{"formula": "CrAmO3", "sg": "Pnma, #62", "xc": "r²SCAN+U", "atomic volume [Å3/atom]": 11}